First-principles data

Within HSE06 hybrid DFT, an Os-on-Hf substitution (Os_Hf) in monoclinic hafnium oxide (space group P2_1/c) (charge -3, spin 1/2, about C1 symmetry, nucleus: O with 1 Os at 2.01 Å and 3 Hf at 2.07 to 2.22 Å, 2.01 Å from the atom with the most spin) (remark: this charge is never the stable one) is found to have a ¹⁷O hyperfine coupling (Axx + Ayy + Azz)/3 of 0.32 MHz, an anisotropic ¹⁷O hyperfine coupling constant b (A∥ = a + 2b) of -7.31 MHz, a spin density integrated over the atom's Voronoi cell of 0.058 electrons and a net p-electron spin within the atom's projector augmented-wave sphere of 0.025 electrons.
Within HSE06 hybrid DFT, a Ti-on-Hf substitution neighboring a Mg-on-Hf substitution (Ti_Hf–Mg_Hf) in HZO (HfZrO4) (space group Pc) (polar orthorhombic phase, Hf and Zr in alternate (001) planes, charge -1, spin 1/2, about C1 symmetry, nucleus: O with 2 Zr at 2.04 to 2.15 Å and 1 Hf at 2.15 Å, 2.81 Å from the atom with the most spin) (remark: this charge is never the stable one) is found to have a ¹⁷O hyperfine coupling (Axx + Ayy + Azz)/3 of -5.06 MHz, an anisotropic ¹⁷O hyperfine coupling constant b (A∥ = a + 2b) of -4.12 MHz, a ¹⁷O CQ of 2.17 MHz, a η of 0.78, a spin density integrated over the atom's Voronoi cell of 0.021 electrons and a s-projected spin magnetization within the atom's PAW sphere of 0.001 electrons.
Within HSE06 hybrid DFT, H at an interstitial site neighboring an Al-on-Zr substitution (H_i–Al_Zr) in monoclinic zirconia (charge +1, spin 1/2, about C1 symmetry, nucleus: O with 1 Al at 1.98 Å and 3 Zr at 2.22 to 2.70 Å, 2.47 Å from the atom with the most spin) (remark: a lower, rearranged state exists) is found to have a ¹⁷O hyperfine coupling (Axx + Ayy + Azz)/3 of -21.6 MHz, an anisotropic ¹⁷O hyperfine coupling constant b (A∥ = a + 2b) of -20.0 MHz, a spin density integrated over the atom's Voronoi cell of 0.120 electrons, a s-projected spin magnetization within the atom's PAW sphere of 0.004 electrons and a net p-electron spin within the atom's projector augmented-wave sphere of 0.105 electrons.
Within PBEsol on HSE06 geometries, Pd on Zn's site in wurtzite ZnO (space group P63mc) (charge -1, spin 1/2, about Cs symmetry, nucleus: O with 3 Zn at 1.93 Å and 1 Pd at 2.31 Å, 2.31 Å from the atom with the most spin) is found to have a ¹⁷O hyperfine coupling (Axx + Ayy + Azz)/3 of -52.7 MHz, an anisotropic ¹⁷O hyperfine coupling constant b (A∥ = a + 2b) of -14.8 MHz, a ¹⁷O CQ of 1.21 MHz and a spin density integrated over the atom's Voronoi cell of 0.096 electrons.
Within r2SCAN on HSE06 geometries, a Mg-on-Ga substitution neighboring a Cl-on-O substitution (Mg_Ga–Cl_O) in β-gallium oxide (charge +1, spin 1/2, on the O site with 3 Ga at a mean 1.91 Å and the Ga site with 6 O at a mean 2.00 Å, about C1 symmetry, nucleus: O with 3 Ga at 1.85 to 1.93 Å, 2.74 Å from the atom with the most spin) (remark: in a test radical the isotropic part was over 25% off the all-electron value) is found to have a ¹⁷O hyperfine coupling (Axx + Ayy + Azz)/3 of -6.67 MHz and an anisotropic ¹⁷O hyperfine coupling constant b (A∥ = a + 2b) of -8.58 MHz.
A Li-on-Zn substitution neighboring an Al-on-Zn substitution (Li_Zn–Al_Zn) in IGZO (InGaZnO4) (space group P2/m) (Ga and Zn ordered in rows, charge +1, spin 1/2, about C1 symmetry, nucleus: O with 1 Ga at 1.92 Å, 1 Li at 2.01 Å and 1 Zn at 2.04 Å, with the most spin) was studied in DD-PBE0 on HSE06 geometries, where its ¹⁷O hyperfine coupling (Axx + Ayy + Azz)/3 equals -49.0 MHz, its anisotropic ¹⁷O hyperfine coupling constant b (A∥ = a + 2b) equals -126 MHz, its ¹⁷O CQ equals -13.7 MHz and its spin density integrated over the atom's Voronoi cell equals 0.835 electrons.
A Si-on-La substitution neighboring a N-on-O substitution (Si_La–N_O) in hexagonal lanthanum oxide (charge -1, spin 1/2, on the O site with 4 La at a mean 2.39 Å, about C1 symmetry, nucleus: O with 4 La at 2.32 to 2.42 Å, 4.61 Å from the atom with the most spin) was studied in r2SCAN on HSE06 geometries (remark: this charge is never the stable one; the cell is far too small for this state; in a test radical the isotropic part was over 25% off the all-electron value), where its ¹⁷O hyperfine coupling (Axx + Ayy + Azz)/3 equals -4.47 MHz and its anisotropic ¹⁷O hyperfine coupling constant b (A∥ = a + 2b) equals -4.13 MHz.
Within HSE06 hybrid DFT, a Hf-on-Al substitution neighboring a Ca-on-Al substitution (Hf_Al–Ca_Al) in alpha-alumina (space group R-3c) (charge +2, spin 1, about C1 symmetry, nucleus: O with 3 Al at 1.87 to 1.94 Å, 1 O at 2.13 Å and 1 Ca at 2.14 Å, 5.83 Å from the atom with the most spin) is found to have a ¹⁷O hyperfine coupling (Axx + Ayy + Azz)/3 of -34.3 MHz, an anisotropic ¹⁷O hyperfine coupling constant b (A∥ = a + 2b) of -36.7 MHz, a ¹⁷O CQ of -6.96 MHz, a η of 0.28, a spin density integrated over the atom's Voronoi cell of 0.440 electrons and a s-projected spin magnetization within the atom's PAW sphere of 0.011 electrons.
Within DD-PBE0 on HSE06 geometries, S on O's site next to interstitial F in alpha-quartz SiO2 (space group P3221) (charge 0, spin 1/2, about C1 symmetry, nucleus: O with 2 Si at 1.61 to 1.62 Å, 3.19 Å from the atom with the most spin) is found to have a ¹⁷O hyperfine coupling (Axx + Ayy + Azz)/3 of -6.05 MHz, an anisotropic ¹⁷O hyperfine coupling constant b (A∥ = a + 2b) of -1.43 MHz, a ¹⁷O CQ of -5.55 MHz and a spin density integrated over the atom's Voronoi cell of 0.013 electrons.
Within r2SCAN on HSE06 geometries, Ru on Ti's site in rutile TiO2 (space group P42/mnm) (charge 0, spin 1, about D2h symmetry, nucleus: O with 1 Ru at 1.95 Å and 2 Ti at 1.99 Å, 1.95 Å from the atom with the most spin, mean of 2 alike) (remark: in a test radical the isotropic part was over 25% off the all-electron value) is found to have a ¹⁷O hyperfine coupling (Axx + Ayy + Azz)/3 of -5.64 MHz and an anisotropic ¹⁷O hyperfine coupling constant b (A∥ = a + 2b) of 4.24 MHz.
Within PBEsol on HSE06 geometries, a Ga-on-Ge substitution (Ga_Ge) in tetragonal germanium dioxide (charge 0, spin 1/2, about Cs symmetry, nucleus: O with 3 Ge at 1.86 to 1.92 Å, 2.66 Å from the atom with the most spin, mean of 2 alike) is found to have a ¹⁷O hyperfine coupling (Axx + Ayy + Azz)/3 of -1.08 MHz, an anisotropic ¹⁷O hyperfine coupling constant b (A∥ = a + 2b) of -4.68 MHz, a ¹⁷O CQ of 7.24 MHz and a spin density integrated over the atom's Voronoi cell of 0.027 electrons.